1T-IrTe2 by DFT (r2SCAN) → current spin polarization P (majority minus minority) 0.00 %, smallest principal value of the plasma frequency tensor 4.00 eV, maximum directional plasma frequency ωp,max 5.46 eV, resistivity × mean free path (ρλ) 13.3 10⁻¹⁶ Ω m², best-axis resistivity scaling figure of merit ρ0 × λ 11.3 10⁻¹⁶ Ω m², product of bulk resistivity and mean free path along the least favourable axis 20.4 10⁻¹⁶ Ω m²
Au3HPd [P4/nmm] by DFT (r2SCAN) → current spin polarization P (majority minus minority) 0.00 %, smallest principal value of the plasma frequency tensor 6.79 eV, maximum directional plasma frequency ωp,max 7.14 eV, resistivity × mean free path (ρλ) 11.2 10⁻¹⁶ Ω m², best-axis resistivity scaling figure of merit ρ0 × λ 10.8 10⁻¹⁶ Ω m², product of bulk resistivity and mean free path along the least favourable axis 12.1 10⁻¹⁶ Ω m²
InNi2U2 [P4/mbm] by DFT (r2SCAN) → current spin polarization P (majority minus minority) 0.00 %, smallest principal value of the plasma frequency tensor 1.54 eV, maximum directional plasma frequency ωp,max 1.89 eV, resistivity × mean free path (ρλ) 28.4 10⁻¹⁶ Ω m², best-axis resistivity scaling figure of merit ρ0 × λ 23.1 10⁻¹⁶ Ω m², product of bulk resistivity and mean free path along the least favourable axis 32.1 10⁻¹⁶ Ω m²
CaTe2Y [P-3m1] by DFT (r2SCAN) → current spin polarization P (majority minus minority) 0.00 %, smallest principal value of the plasma frequency tensor 0.64 eV, maximum directional plasma frequency ωp,max 3.88 eV, resistivity × mean free path (ρλ) 32.2 10⁻¹⁶ Ω m², best-axis resistivity scaling figure of merit ρ0 × λ 21.8 10⁻¹⁶ Ω m², product of bulk resistivity and mean free path along the least favourable axis 643.6 10⁻¹⁶ Ω m²
InNb3S6 [P6322] by DFT (r2SCAN) → current spin polarization P (majority minus minority) 0.00 %, smallest principal value of the plasma frequency tensor 2.03 eV, maximum directional plasma frequency ωp,max 2.10 eV, resistivity × mean free path (ρλ) 39.5 10⁻¹⁶ Ω m², best-axis resistivity scaling figure of merit ρ0 × λ 39.2 10⁻¹⁶ Ω m², product of bulk resistivity and mean free path along the least favourable axis 39.7 10⁻¹⁶ Ω m²
O6Sn2SrTl [Fm-3m] by r²SCAN+rVV10 → current spin polarization P (majority minus minority) 0.00 %, rms Fermi velocity 4.20 10⁵ m/s, smallest principal value of the plasma frequency tensor 2.54 eV, resistivity × mean free path (ρλ) 34.0 10⁻¹⁶ Ω m², best-axis resistivity scaling figure of merit ρ0 × λ 34.0 10⁻¹⁶ Ω m², product of bulk resistivity and mean free path along the least favourable axis 34.0 10⁻¹⁶ Ω m²
LiHf3S6 [P-3m1] by r²SCAN+rVV10 → current spin polarization P (majority minus minority) 0.00 %, rms Fermi velocity 4.80 10⁵ m/s, smallest principal value of the plasma frequency tensor 0.24 eV, resistivity × mean free path (ρλ) 32.6 10⁻¹⁶ Ω m², best-axis resistivity scaling figure of merit ρ0 × λ 21.8 10⁻¹⁶ Ω m², plasma energy along the a direction 3.35 eV
Au2Y [I4/mmm] by DFT (r2SCAN) → current spin polarization P (majority minus minority) 0.00 %, smallest principal value of the plasma frequency tensor 4.82 eV, maximum directional plasma frequency ωp,max 5.14 eV, resistivity × mean free path (ρλ) 15.9 10⁻¹⁶ Ω m², best-axis resistivity scaling figure of merit ρ0 × λ 13.9 10⁻¹⁶ Ω m², product of bulk resistivity and mean free path along the least favourable axis 17.1 10⁻¹⁶ Ω m²
Ni4P12Sr [Im-3] by DFT (r2SCAN) → current spin polarization P (majority minus minority) 0.00 %, smallest principal value of the plasma frequency tensor 2.38 eV, maximum directional plasma frequency ωp,max 2.38 eV, resistivity × mean free path (ρλ) 28.0 10⁻¹⁶ Ω m², best-axis resistivity scaling figure of merit ρ0 × λ 28.0 10⁻¹⁶ Ω m², product of bulk resistivity and mean free path along the least favourable axis 28.0 10⁻¹⁶ Ω m²
H3NiTi [Cmcm] by DFT (r2SCAN) → current spin polarization P (majority minus minority) 0.00 %, smallest principal value of the plasma frequency tensor 3.24 eV, maximum directional plasma frequency ωp,max 3.78 eV, resistivity × mean free path (ρλ) 13.4 10⁻¹⁶ Ω m², best-axis resistivity scaling figure of merit ρ0 × λ 12.6 10⁻¹⁶ Ω m², product of bulk resistivity and mean free path along the least favourable axis 14.7 10⁻¹⁶ Ω m²
Nb4NiP [P4/mcc] by r²SCAN+rVV10 → current spin polarization P (majority minus minority) 0.00 %, rms Fermi velocity 2.64 10⁵ m/s, smallest principal value of the plasma frequency tensor 2.65 eV, resistivity × mean free path (ρλ) 16.1 10⁻¹⁶ Ω m², best-axis resistivity scaling figure of merit ρ0 × λ 12.0 10⁻¹⁶ Ω m², product of bulk resistivity and mean free path along the least favourable axis 19.5 10⁻¹⁶ Ω m²
1T-TiSe2 [P-3m1] by DFT (r2SCAN) → current spin polarization P (majority minus minority) 0.00 %, smallest principal value of the plasma frequency tensor 0.89 eV, maximum directional plasma frequency ωp,max 2.31 eV, resistivity × mean free path (ρλ) 55.6 10⁻¹⁶ Ω m², best-axis resistivity scaling figure of merit ρ0 × λ 41.7 10⁻¹⁶ Ω m², product of bulk resistivity and mean free path along the least favourable axis 166.5 10⁻¹⁶ Ω m²
Sb3Se4 [C2/m] by r²SCAN+rVV10 → current spin polarization P (majority minus minority) 0.00 %, rms Fermi velocity 5.32 10⁵ m/s, smallest principal value of the plasma frequency tensor 0.91 eV, resistivity × mean free path (ρλ) 56.0 10⁻¹⁶ Ω m², best-axis resistivity scaling figure of merit ρ0 × λ 31.3 10⁻¹⁶ Ω m², product of bulk resistivity and mean free path along the least favourable axis 221.4 10⁻¹⁶ Ω m²
Na2Nb3O9Sn [P3c1] by DFT (r2SCAN) → current spin polarization P (majority minus minority) 0.00 %, smallest principal value of the plasma frequency tensor 2.83 eV, maximum directional plasma frequency ωp,max 2.98 eV, resistivity × mean free path (ρλ) 26.7 10⁻¹⁶ Ω m², best-axis resistivity scaling figure of merit ρ0 × λ 25.7 10⁻¹⁶ Ω m², product of bulk resistivity and mean free path along the least favourable axis 29.0 10⁻¹⁶ Ω m²
AgS [F-43m] by DFT (r2SCAN) → current spin polarization P (majority minus minority) 0.00 %, smallest principal value of the plasma frequency tensor 5.26 eV, maximum directional plasma frequency ωp,max 5.26 eV, resistivity × mean free path (ρλ) 9.5 10⁻¹⁶ Ω m², best-axis resistivity scaling figure of merit ρ0 × λ 9.5 10⁻¹⁶ Ω m², product of bulk resistivity and mean free path along the least favourable axis 9.5 10⁻¹⁶ Ω m²
InN2Zn [I-42d] by r²SCAN+rVV10 → current spin polarization P (majority minus minority) 0.00 %, rms Fermi velocity 3.98 10⁵ m/s, smallest principal value of the plasma frequency tensor 4.17 eV, resistivity × mean free path (ρλ) 11.4 10⁻¹⁶ Ω m², best-axis resistivity scaling figure of merit ρ0 × λ 11.0 10⁻¹⁶ Ω m², product of bulk resistivity and mean free path along the least favourable axis 11.6 10⁻¹⁶ Ω m²
AlAu3 [Pm-3m] by DFT (r2SCAN) → current spin polarization P (majority minus minority) 0.00 %, smallest principal value of the plasma frequency tensor 8.62 eV, maximum directional plasma frequency ωp,max 8.62 eV, resistivity × mean free path (ρλ) 8.5 10⁻¹⁶ Ω m², best-axis resistivity scaling figure of merit ρ0 × λ 8.5 10⁻¹⁶ Ω m², product of bulk resistivity and mean free path along the least favourable axis 8.5 10⁻¹⁶ Ω m²
TcMnB2 [I41md] by DFT (r2SCAN) → current spin polarization P (majority minus minority) 0.00 %, smallest principal value of the plasma frequency tensor 2.32 eV, maximum directional plasma frequency ωp,max 3.96 eV, resistivity × mean free path (ρλ) 15.3 10⁻¹⁶ Ω m², best-axis resistivity scaling figure of merit ρ0 × λ 12.0 10⁻¹⁶ Ω m², product of bulk resistivity and mean free path along the least favourable axis 34.3 10⁻¹⁶ Ω m²
Bi2As [Imma] by r²SCAN+rVV10 → current spin polarization P (majority minus minority) 0.00 %, rms Fermi velocity 9.02 10⁵ m/s, smallest principal value of the plasma frequency tensor 2.20 eV, resistivity × mean free path (ρλ) 46.4 10⁻¹⁶ Ω m², best-axis resistivity scaling figure of merit ρ0 × λ 26.5 10⁻¹⁶ Ω m², product of bulk resistivity and mean free path along the least favourable axis 77.2 10⁻¹⁶ Ω m²
Au3Hf2 [I4/mmm] by r²SCAN+rVV10 → current spin polarization P (majority minus minority) 0.00 %, rms Fermi velocity 3.54 10⁵ m/s, smallest principal value of the plasma frequency tensor 2.06 eV, resistivity × mean free path (ρλ) 17.1 10⁻¹⁶ Ω m², best-axis resistivity scaling figure of merit ρ0 × λ 13.3 10⁻¹⁶ Ω m², product of bulk resistivity and mean free path along the least favourable axis 39.8 10⁻¹⁶ Ω m²
Lu2SbSe [R-3m] by r²SCAN+rVV10 → current spin polarization P (majority minus minority) 0.00 %, rms Fermi velocity 7.33 10⁵ m/s, smallest principal value of the plasma frequency tensor 4.39 eV, resistivity × mean free path (ρλ) 18.4 10⁻¹⁶ Ω m², best-axis resistivity scaling figure of merit ρ0 × λ 18.0 10⁻¹⁶ Ω m², product of bulk resistivity and mean free path along the least favourable axis 19.0 10⁻¹⁶ Ω m²
TiTa4Ge3 [I4/mcm] by DFT (r2SCAN) → current spin polarization P (majority minus minority) 0.00 %, smallest principal value of the plasma frequency tensor 2.43 eV, maximum directional plasma frequency ωp,max 2.60 eV, resistivity × mean free path (ρλ) 38.1 10⁻¹⁶ Ω m², best-axis resistivity scaling figure of merit ρ0 × λ 35.7 10⁻¹⁶ Ω m², product of bulk resistivity and mean free path along the least favourable axis 39.5 10⁻¹⁶ Ω m²
MoCu3Ga3 [R-3m] by DFT (r2SCAN) → current spin polarization P (majority minus minority) 0.00 %, smallest principal value of the plasma frequency tensor 2.05 eV, maximum directional plasma frequency ωp,max 2.88 eV, resistivity × mean free path (ρλ) 28.2 10⁻¹⁶ Ω m², best-axis resistivity scaling figure of merit ρ0 × λ 19.9 10⁻¹⁶ Ω m², product of bulk resistivity and mean free path along the least favourable axis 35.6 10⁻¹⁶ Ω m²
MgHf3S6 [R-3] by r²SCAN+rVV10 → current spin polarization P (majority minus minority) 0.00 %, rms Fermi velocity 5.72 10⁵ m/s, smallest principal value of the plasma frequency tensor 0.84 eV, resistivity × mean free path (ρλ) 20.7 10⁻¹⁶ Ω m², best-axis resistivity scaling figure of merit ρ0 × λ 14.0 10⁻¹⁶ Ω m², product of bulk resistivity and mean free path along the least favourable axis 415.8 10⁻¹⁶ Ω m²